First-principles data

CaLaAgCu (F-43m) by DFT-LDA => elastic constant C44 26.82 GPa, Poisson's ratio (Hill average) 0.328, longitudinal speed of sound in a polycrystal 3.800 km/s, transverse speed of sound in a polycrystal 1.924 km/s, elastic Debye temperature 226.2 K
NaBe4Sb3 (R-3m) by PET-OMat-S (machine-learned potential) => elastic constant C44 9.87 GPa, Poisson's ratio (Hill average) 0.322, longitudinal speed of sound in a polycrystal 3.802 km/s, transverse speed of sound in a polycrystal 1.948 km/s, elastic Debye temperature 237.5 K
TiAgAl3 (P3m1) by PET-MAD-S 1.6 (machine-learned potential) => elastic constant C44 40.99 GPa, Poisson's ratio (Hill average) 0.303, longitudinal speed of sound in a polycrystal 5.981 km/s, transverse speed of sound in a polycrystal 3.181 km/s, elastic Debye temperature 405.0 K
GePb5C2 (R3m) by PET-MAD-S 1.6 (machine-learned potential) => elastic constant C44 1.03 GPa, Poisson's ratio (Hill average) 0.419
Pb2SnSSe2 (P-3m1) by PET-MAD-S 1.6 (machine-learned potential) => elastic constant C44 39.21 GPa, Poisson's ratio (Hill average) 0.290, longitudinal speed of sound in a polycrystal 3.430 km/s, transverse speed of sound in a polycrystal 1.866 km/s, elastic Debye temperature 204.3 K
Ca2IrH5 (I4mm) by MACE-MPA-0 (machine-learned potential) => elastic constant C44 38.34 GPa, Poisson's ratio (Hill average) 0.223, longitudinal speed of sound in a polycrystal 4.661 km/s, transverse speed of sound in a polycrystal 2.783 km/s, elastic Debye temperature 403.1 K
Rb3ClI2 (P-3m1) by MACE-MPA-0 (machine-learned potential) => elastic constant C44 8.05 GPa, Poisson's ratio (Hill average) 0.285, longitudinal speed of sound in a polycrystal 2.379 km/s, transverse speed of sound in a polycrystal 1.304 km/s, elastic Debye temperature 120.7 K
TaRu2 (P63/mmc) by PET-OMat-S (machine-learned potential) => elastic constant C44 55.67 GPa, Poisson's ratio (Hill average) 0.371, longitudinal speed of sound in a polycrystal 5.033 km/s, transverse speed of sound in a polycrystal 2.281 km/s, elastic Debye temperature 308.4 K
Ga5Al3P8 (R3m) by PET-OMAD-S (machine-learned potential) => elastic constant C44 38.76 GPa, Poisson's ratio (Hill average) 0.267, Vickers hardness (empirical estimate) 6.652 GPa, longitudinal speed of sound in a polycrystal 6.320 km/s, transverse speed of sound in a polycrystal 3.562 km/s, elastic Debye temperature 432.8 K
Ga3As2Sb (P3m1) by r2SCAN meta-GGA => elastic constant C44 36.54 GPa, Poisson's ratio (Hill average) 0.238, Vickers hardness (empirical estimate) 6.071 GPa, longitudinal speed of sound in a polycrystal 4.667 km/s, transverse speed of sound in a polycrystal 2.738 km/s, elastic Debye temperature 309.9 K
TiTaGe (I4/mmm) by MACE-MPA-0 (machine-learned potential) => elastic constant C44 71.31 GPa, Poisson's ratio (Hill average) 0.371
Ga4P2BiSb (P-4m2) by PET-OMAD-S (machine-learned potential) => elastic constant C44 37.60 GPa, Poisson's ratio (Hill average) 0.281, longitudinal speed of sound in a polycrystal 4.148 km/s, transverse speed of sound in a polycrystal 2.289 km/s, elastic Debye temperature 261.0 K
In2GaN2As (P3m1) by DFT (PBEsol) => elastic constant C44 23.31 GPa, Poisson's ratio (Hill average) 0.355, Vickers hardness (empirical estimate) 4.788 GPa, longitudinal speed of sound in a polycrystal 4.728 km/s, transverse speed of sound in a polycrystal 2.239 km/s, elastic Debye temperature 288.3 K
SrMoF6 (P312) by PET-OMat-S (machine-learned potential) => elastic constant C44 27.41 GPa, Poisson's ratio (Hill average) 0.327, longitudinal speed of sound in a polycrystal 3.424 km/s, transverse speed of sound in a polycrystal 1.737 km/s, elastic Debye temperature 221.7 K
CdWN2 (P63/mmc) by PET-OMAD-S (machine-learned potential) => elastic constant C44 31.30 GPa, Poisson's ratio (Hill average) 0.335
TaTiW2 (Fm-3m) by HSE06 hybrid DFT => elastic constant C44 64.54 GPa, Poisson's ratio (Hill average) 0.380, longitudinal speed of sound in a polycrystal 4.515 km/s, transverse speed of sound in a polycrystal 1.990 km/s, elastic Debye temperature 263.7 K
NbZr4TiN6 (P4mm) by PET-OMat-S (machine-learned potential) => elastic constant C44 91.99 GPa, Poisson's ratio (Hill average) 0.283, longitudinal speed of sound in a polycrystal 7.625 km/s, transverse speed of sound in a polycrystal 4.196 km/s, elastic Debye temperature 615.1 K
ScFBrI (R3m) by SevenNet-l3i5+D3(BJ) (machine-learned potential) => elastic constant C44 3.46 GPa, Poisson's ratio (Hill average) 0.396
ordered Sr0.5Ca1.5Li (P4mm) by PET-MAD-S 1.6 (machine-learned potential) => elastic constant C44 14.44 GPa, Poisson's ratio (Hill average) 0.225, longitudinal speed of sound in a polycrystal 4.188 km/s, transverse speed of sound in a polycrystal 2.494 km/s, elastic Debye temperature 245.8 K
MgGa2Se4 (P-42m) by PET-OMAD-S+D3(BJ) (machine-learned potential) => elastic constant C44 27.57 GPa, Poisson's ratio (Hill average) 0.283, longitudinal speed of sound in a polycrystal 3.948 km/s, transverse speed of sound in a polycrystal 2.172 km/s, elastic Debye temperature 250.8 K
V3Mn (P4/mmm) by PET-OMat-S (machine-learned potential) => elastic constant C44 53.50 GPa, Poisson's ratio (Hill average) 0.358, longitudinal speed of sound in a polycrystal 6.447 km/s, transverse speed of sound in a polycrystal 3.032 km/s, elastic Debye temperature 436.5 K
ZrCuIn (P63mc) by SevenNet-l3i5 (machine-learned potential) (remark: doubtful: it relaxed to a cell whose proportions differ from the given one's by over 8%) => elastic constant C44 34.59 GPa, Poisson's ratio (Hill average) 0.392, longitudinal speed of sound in a polycrystal 4.109 km/s, transverse speed of sound in a polycrystal 1.731 km/s, elastic Debye temperature 218.5 K
NaAgS (P4/nmm) by MACE-MPA-0 (machine-learned potential) => elastic constant C44 18.98 GPa, Poisson's ratio (Hill average) 0.286, longitudinal speed of sound in a polycrystal 3.925 km/s, transverse speed of sound in a polycrystal 2.147 km/s, elastic Debye temperature 261.5 K
ordered InP0.5Sb0.5 (P3m1) by PET-MAD-S 1.6 (machine-learned potential) => elastic constant C44 20.34 GPa, Poisson's ratio (Hill average) 0.300, Vickers hardness (empirical estimate) 3.637 GPa, longitudinal speed of sound in a polycrystal 3.996 km/s, transverse speed of sound in a polycrystal 2.137 km/s, elastic Debye temperature 228.4 K